Computed values

1. CaIn2SiGe (C2/m): vdW-DF3-opt2 average DOS within approximately ±0.2 eV of the Fermi level 0.149 states/eV per atom